DFT results

Within ωB97X-D3(BJ), gaseous AlH2(vinyl)⁻ (doublet, anion of: dihydrido(vinyl)aluminium) is found to have an Al–H distance (center to ligand) of 1.633 Å, an Al–C distance (center to ligand) of 1.998 Å, a smallest ∠(C–Al–H) of 111 deg, a maximum C-Al-H angle of 112 deg and a H-Al-H bond angle of 113 deg.
the reaction Ru(dmbd)(CO)3(g) + 3 N2H4(g) → Ru(s) + 6 HCN(g) + 3 CO(g) + 8 H2(g) (dmbd: 2,3-dimethylbutadiene) was studied in rev-vdW-DF2 (remark: this method missed its lab check, putting depositions too far uphill), where its reaction energy without zero-point or thermal corrections equals 10.63 eV, its Δ_rG at 200 °C, p_i = 1 bar for every gas equals -0.28 eV, its Δ_rG at 300 °C, p_i = 1 bar for every gas equals -2.08 eV and its Δ_rG at 400 °C, p_i = 1 bar for every gas equals -3.89 eV.
Within r2SCAN+rVV10, P on Se's site in free-standing monolayer 1T-HfSe2 (remark: a shallow level, mostly set by the cell's size; depends on the cell's size; one charge is never the lowest in HSE06 (negative U); such values missed their lab check) is found to have a (0/-) thermodynamic transition level above the valence band edge of 0.20 eV, a (0/-) thermodynamic transition level below the conduction band edge of 0.75 eV and an ε(0/-1) vs. vacuum of -5.70 eV.
Within transition-state theory on ωB97M-V//r2SCAN+rVV10, HfI4 adsorbed on a full inhibitor layer of acetic acid (bound by AcOH + NH2* → C2H3O2* + NH3; 4.3 per nm²) on a-Si3N4 surface bearing 4.3 NH2 groups and 4.3 NH groups per nm² (A = 1.16 nm² per cell) (remark: not checked against measurements; one patch of a glass that a learned potential made; the slab has a lower form; with estimated vibrations) is found to have an Arrhenius activation energy for molecular desorption (250 °C) of 1.73 eV, a log10 k_des (k_des in s⁻¹) for desorption of the intact molecule at 150 °C of -1.4, a log10 k_des (k_des in s⁻¹) for desorption of the intact molecule at 250 °C of 2.6 and a log10 k_des (k_des in s⁻¹) for desorption of the intact molecule at 350 °C of 5.2.